Calculated properties

Rh [Fm-3m], in shear on (111) along [11-2], other stresses relaxed by DFT (r2SCAN) => shear-induced dilatation at 17.5% shear strain 1.3 %